Crystal & Space group & Case & Method & Remark & Result \\
\hline
HfPtO4 & I41md & - & LDA & - & calculated electronic band gap 1.02 eV \\
Ti6ZnSn intermetallic & P4/mmm & -1.5% isotropic strain within the (001) plane & PBEsol & doubtful: the average over energy may be far from the value at the Fermi level itself, and can even change the other way & DOS near EF (about ±0.2 eV) 1.002 states/eV per atom \\
CoCuLuBaO5 & P4mm & - & PBEsol & - & DOS near EF (about ±0.2 eV) 0.475 states/eV per atom; spin polarization near EF -30.93 %; maximum spin magnetic moment on a single atom 0.150 μB \\
RhTeBr & C2/m & - & r2SCAN+D3(BJ) & doubtful & average electron effective mass 0.40 m₀ \\